Formula	System	Theory	Remark	Result
amorphous InGaZnO₄ surface model (OH coverage = 6.9 nm⁻²)	band of the Ga-O stretch of OH bonded to Ga (one mode per cell) at the reacting site before the step O-H* + SiH3(NiPr2) → O-SiH3* + HNiPr2, 1.2 nm² per periodic cell	PBEsol	one small patch, and a learned potential made the glass	average length of the stretching bonds 1.785 angstrom
In-Ga-Zn oxide (amorphous, 2:3:1 metal atomic ratio)	O atom (bonded to 1 In and 2 Ga at 1.88 to 2.23 Å), quenched, defect-free, sample ID 8	HSE06 on r2SCAN geometries	such values missed their lab check; a learned potential made the glass	¹⁷O quadrupole coupling constant (C_Q) 5.06 MHz
hydroxylated monoclinic HfO₂(-111) surface (2.3 terminal OH/nm², 2.3 bridging OH/nm²)	Sn atom (in C4H12N2Sn; bonded to 2 N, and to 2 O of the surface) of the adsorbed product of the step O-H* + O-Sn(NMe2)3* → (O)2Sn(NMe2)2* + HNMe2 (earlier: Sn(NMe2)4 binds at O-H and loses NMe2 as HNMe2), surface concentration Γ = 0.76 nm⁻²	r2SCAN ΔSCF on r2SCAN+rVV10 geometries	not checked against measurements; the product may have lower forms	chemical shift of the Sn 3d5/2 binding energy relative to Sn bonded to 4 N in gaseous Sn(NMe2)4 0.37 eV; initial-state part of the Sn 3d5/2 shift (relative to Sn bonded to 4 N in gaseous Sn(NMe2)4) 1.32 eV; final-state (screening) part of the Sn 3d5/2 shift (relative to Sn bonded to 4 N in gaseous Sn(NMe2)4) -0.95 eV
SiF₃-CH₂Cl cluster (modelling a low-k film, as deposited or after a plasma) undergoing Si-C bond cleavage by HF₂⁻ in water	3 extra explicit H2O, [etchant] = 1 M, associative pathway	LC-ωPBE-D3(BJ)/SMD//B3LYP-D4	this method missed its lab check	largest free energy barrier at 25 °C measured from the reactants or any preceding minimum 93.6 kJ/mol; base-10 logarithm of the per-bond Eyring rate in s⁻¹ at 25 °C and an etchant concentration of 1 mol L⁻¹ -3.6
amorphous Ga-Zn mixed oxide with a molar Ga-to-Zn ratio of 2:1	Ga atom (with a share of the trapped electrons; neighbours O at 1.88, 1.89 and 1.95 Å; nearest metal Ga at 2.62 Å; 1.5 Å from the defect) at an O vacancy (charge 0; the missing O was bonded to 2 Ga and 1 Zn; nearest metals Ga at 1.5 Å, Ga at 1.5 Å, Zn at 2.3 Å, Ga at 2.9 Å and Ga at 3.3 Å)	LAK on r2SCAN geometries	such values missed their lab check; a learned potential made the glass	⁷¹Ga quadrupole coupling C_Q (eQV_zz/h) 18.3 MHz; electric field gradient asymmetry parameter 0.82
rupture of the Si–N linkage upon HF₂⁻ attack on Si(NH₂)₃–NH₂ (a molecular model of silicon nitride) in aqueous media	cluster-continuum, 1 added explicit waters, etchant at 1 M, addition–elimination via an adduct	r2SCAN-D4/SMD//B3LYP-D4	this method missed its lab check; with so few waters the barrier may be far off; ωB97M-V's Si-N barriers are far below those from measured etch rates	largest free energy barrier at 25 °C measured from the reactants or any preceding minimum 51.6 kJ/mol; base-10 logarithm of the per-bond Eyring rate in s⁻¹ at 25 °C and an etchant concentration of 1 mol L⁻¹ 3.7
O vacancy with added NH near the a-SiO₂/a-InGaZnO₄ interface	a-InGaZnO₄ side of interface 1, d = 2.2 Å	HSE06	one site in one model	net spin polarization N↑ − N↓ in charge state 0 0.00 μB
partially I-substituted Si(110):H (one H per top Si atom, 7.2 H nm⁻² exchanged for I)	removal of one surface atom as SiI4(g), 1.25 nm² slab cell	HSE06//r2SCAN+rVV10	not checked against measurements; a rebuilt layer, which a real surface needn't reach; an upper bound	removal energy of the most easily removed site found, with surface species providing any ligands 4.08 eV